Task: estimate the DFT-HSE06 result for NaCe2N3 in Immm.
Answer: calculated smallest direct band-gap energy Eg,dir 2.46 eV, calculated energy gap including spin-orbit interaction 2.17 eV and calculated SOC-corrected minimum direct gap 2.42 eV

Task: estimate the DFT-r2SCAN result for Y3Pd3Ga8 in C2/m.
Answer: free-carrier plasma energy without interband screening 3.41 eV, lowest principal unscreened plasma frequency 2.62 eV, first (lowest) plasmon energy 14.29 eV, plasmonic quality factor −ε1/ε2 at 633 nm 0.21, solar absorptance αs (opaque) 39 % and luminous transmittance of a 10 nm thick film 21 %

Q: What does DFT-HSE06 give for TlBeCrS3 in Cmcm, #63?
A: The calculated band gap Eg is 1.72 eV.

Q: What does DFT-r2SCAN give for Mg5Hf in P4/mmm?
A: The average Bader charge of Mg is 0.37 e and the average Bader charge of Hf is -1.83 e.

Task: estimate the r2SCAN+rVV10 result for Sr3P2F in C2/c.
Answer: nearest-neighbour P–P distance 2.32 angstrom, shortest Sr–F distance 2.41 angstrom and shortest Sr–P distance 2.98 angstrom

Q: What does DFT-r2SCAN give for Ti2TaZn3 in P4/mmm, #123?
A: The E_form is -0.19 eV/atom.

Task: estimate the r2SCAN shifted to the HSE06 gap result for Pu2H4Se in R-3m.
Answer: long-wavelength refractive index 2.62, electronic dielectric constant 6.87, refractive index at 589 nm 2.87, birefringence in the long-wavelength limit 0.058, optical birefringence at 589 nm 0.167 and direct absorption edge (α = 1 μm⁻¹) 2.56 eV

Task: estimate the r2SCAN+rVV10 result for La4GaNTe in Cmcm.
Answer: spontaneous magnetization 0.034 T and spin polarization of the density of states at the Fermi level 1 %

Q: What does DFT-r2SCAN give for BiScNbO6 in P4_2nm, #102?
A: The unscreened plasma frequency is 2.00 eV, the square root of the mean-square Fermi velocity is 3.34 ×10⁵ m/s, the figure of merit ρ0λ is 41.5 ×10⁻¹⁶ Ω m², the minimum unscreened plasma frequency is 1.29 eV, the maximum plasma energy ħω_p is 2.27 eV and the ρλ product along the best axis is 32.0 ×10⁻¹⁶ Ω m².

Q: What does DFT-r2SCAN give for Sc2AuAlC in P4/mmm, #123?
A: The absorption cross section per unit volume of a small sphere in water from 400 to 700 nm is 20 μm²/μm³ and the absorption cross section per unit volume of a small sphere in water from 700 to 1350 nm is 7.4 μm²/μm³.

Task: estimate the r2SCAN+U result for BaLa4Mn5O15 in C2/m, #12.
Answer: average QTAIM atomic volume of Ba 20.3 Å³, average QTAIM atomic volume of La 17.6 Å³, average QTAIM atomic volume of Mn 7.0 Å³ and average QTAIM atomic volume of O 11.5 Å³

Q: What does DFT-r2SCAN give for Ca2RhAl3 in R-3m, #166?
A: The CIE 1976 lightness is 80, the CIELAB red-green coordinate a* is -1, the colour coordinate b* is 7 and the C* (CIELAB color) is 7.

Q: What does r2SCAN+SOC give for GaSnBrCl4 in C2/m?
A: The spin splitting ΔEVB is 0.00 meV, the valence-band spin-splitting strength αv is 0.00 eV Å, the spin splitting of the conduction band is 0.00 meV and the conduction-band spin-splitting constant α is 0.00 eV Å.

Task: estimate the r2SCAN+rVV10 result for BeHI in Cmc2_1, #36.
Answer: calculated SOC-corrected minimum direct gap 4.40 eV

Q: What does DFT-r2SCAN give for Sc2Co5B4 in Fmmm, #69?
A: The unscreened plasma frequency is 2.95 eV, the square root of the mean-square Fermi velocity is 3.06 ×10⁵ m/s, the figure of merit ρ0λ is 18.8 ×10⁻¹⁶ Ω m², the minimum unscreened plasma frequency is 2.46 eV, the maximum plasma energy ħω_p is 3.28 eV and the ρλ product along the best axis is 14.6 ×10⁻¹⁶ Ω m².

Task: estimate the DFT-r2SCAN result for CrAsP in C2/m, #12.
Answer: E_form -0.20 eV/atom